Computed values

Boltzmann equation in PET-OMat, on a structure that the potential relaxed and DFT didn't predicts that NiMg3O4 (Pm-3m, cubic) (temperature: 300) (remark: without scattering by spins) has a MLIP-BTE κl ∥ b at room temperature of 26.32 W m⁻¹ K⁻¹ and a c-axis lattice thermal conductivity at room temperature from the Boltzmann transport equation with a machine-learned potential of 26.32 W m⁻¹ K⁻¹.